DFT results

At the TASK level, vacant O site near the boundary between non-crystalline Al$_{2}$O$_{3}$ and non-crystalline InGaZnO$_{4}$ (a-InGaZnO$_{4}$ side of interface 2, d = 2.5 Å) (remark: one site in one model; the glass itself may hold the carrier; a nearby site is lower; a lower state of another sort isn't counted; a lower structure may be missing; the same calculation in HSE06 missed its lab check) shows an ε(+2/0) − E$_{VBM}$, a-InGaZnO$_{4}$ of 1.61 eV.
According to HSE, V_O+2H near the interface of a-SiO$_{2}$ on a-InGaZnO$_{4}$ (model 2) (a-InGaZnO$_{4}$ side of interface 1, d = 2.3 Å) (remark: one site in one model; a metastable level; the glass itself may hold the carrier; this method missed its lab check) has an ε(+1/0) − E$_{VBM}$, a-InGaZnO$_{4}$ of 2.13 eV.
At the HISS level, an O vacancy near the interface of amorphous HfO2 on amorphous InGaZnO4 (6.3 Å into the amorphous InGaZnO4 from interface 1, at a site bonded to 2 Ga + 1 In) (remark: one site in one model; one charge is only metastable; the glass itself may hold the carrier; a nearby site is lower; a lower state of another sort isn't counted; not converged with the cell's size; a lower structure may be missing; the same calculation in HSE06 missed its lab check) shows an ε(+2/+1) − E$_{VBM}$, a-InGaZnO$_{4}$ of 3.77 eV.